Compound & Space group & Case & Functional & Mean lateral strain ε$_{lat}$ [%] \\
\hline
CdMn$_2$Te$_3$ & P3m1 & ε_[0001] = -2%, uniaxial & PBE & 0.712 \\
Ga$_3$In$_5$S$_2$Se$_6$ & P3m1 & ε_[0001] = +0.8%, uniaxial & PBE+D3(BJ) & -0.090 \\
Al$_2$GaSiSr & P-3m1 & ε_[1-100] = -2%, uniaxial & r2SCAN & 0.686 \\
Ti7CN6 & R-3m & +2.4% uniaxial strain along [0001] & PBE & -0.566 \\
AlGaO$_6$Sc$_2$ & P-6m2 & ε_[0001] = -0.8%, uniaxial & PBEsol & 0.249 \\
AlCoCu$_2$ & P-3m1 & ε_[0001] = +1.5%, uniaxial & PBE & -0.320 \\
Ga$_2$InN$_3$ & P6$_3$mc & ε_[11-20] = +1%, uniaxial & r2SCAN & -0.264 \\
Se$_4$SnV & P-3m1 & ε_[11-20] = -0.75%, uniaxial & PBE+D3(BJ) & 0.248 \\
In3GaSe4 & P3m1 & -1% uniaxial strain along [1-100] & PBE+D3(BJ) & 0.239 \\
macedonite (lead titanium oxide) & - & ε_[001] = -0.5%, uniaxial & PBEsol & 0.120 \\
anti-Ruddlesden–Popper Ca4As2O & I4/mmm & +2% uniaxial strain along [001] & PBEsol & -0.359 \\
GeN$_4$Si$_2$ & R3m & ε_[1-100] = -2.4%, uniaxial & PBE & 0.448 \\
Se$_6$SiW$_6$Zn & P-6 & ε_[0001] = +2.25%, uniaxial & PBE & -0.654 \\
Co$_3$Fe$_2$Pt$_3$ & P-4m2 & ε_[001] = -1.2%, uniaxial & PBE & 0.455 \\
h-boron nitride & - & ε_[1-100] = +0.75%, uniaxial & rVV10 & -0.050 \\
MgNi2-type Co$_2$Ti & - & ε_[0001] = -1%, uniaxial & PBEsol & 0.272 \\
Cd$_5$S$_3$Se$_2$ & R3m & ε_[0001] = +1.5%, uniaxial & PBEsol & -0.468 \\
Bi$_2$FeO$_6$Ru & R3 & ε_[0001] = +1.6%, uniaxial & PBE & -0.369 \\
AsB$_2$N & P-4m2 & ε_[001] = -1.5%, uniaxial & PBE & 0.330 \\
HgPb$_4$Pd & I422 & ε_[001] = +1%, uniaxial & r2SCAN & -0.451 \\
Br$_6$GdNa$_3$ & R3 & ε_[0001] = -0.75%, uniaxial & PBE & 0.245 \\
Al$_2$As$_2$GaP & P3m1 & ε_[0001] = -0.5%, uniaxial & PBEsol & 0.102 \\
Fe2SeTe & P-6m2 & -3% uniaxial strain along [1-100] & PBEsol & 0.881 \\
Li$_2$MnN$_2$ & P-3m1 & ε_[1-100] = +0.75%, uniaxial & r2SCAN & -0.204 \\